With r2SCAN, we obtain for Be substituting for Al in MnAl (space group Pm-3m) (1 in 16) a N(E) within ~0.4 eV of E_F of 0.509 states/eV per atom, a spin polarisation near the Fermi level of -36.61 %, a cell spin magnetic moment of 52.32 μ_B and a maximum site-projected spin moment of 3.404 μ_B.
With MS1, we obtain for a neutral oxygen vacancy (Vac_O) (next to 1 Te and 2 V) in NiTe2V2O10 (space group P-1) (30-atom simulation cell) a calculated largest gap near E_F of 1.240 eV and a calculated energy of the lowest unoccupied state relative to the highest occupied state of 1.240 eV.